Simulation summary

LiNbTe2 (P63/mmc); r²SCAN; lowest optical phonon at the zone centre (negative if imaginary): 35.14 cm⁻¹
Sc3GeO (Pm-3m); r²SCAN; formation energy: -1.6 eV per atom
Ga3N2P (P31m); r²SCAN (remark: without LO-TO splitting); highest zone-center phonon frequency: 642 cm⁻¹
Cd3ZnSr2Ge2Si2 (C2); SOGGA; density of states within about 0.4 eV of the Fermi level: 0.297 states/eV per atom
aluminum telluride (Al2Te3) (Cc), at 1 GPa; r²SCAN; longest distance from Al to its first shell of neighbours: 2.671 Å; change in volume: -3.320 %
InAl3Sb2As2 (Cm); PBEsol (remark: without LO-TO splitting); highest zone-center phonon frequency: 349 cm⁻¹
Ge3Sn6C (R3m); r²SCAN; lowest optical phonon at the zone centre (negative if imaginary): 28.57 cm⁻¹
ScCu4In (F-43m); HSE06; calculated band gap: 0.0 eV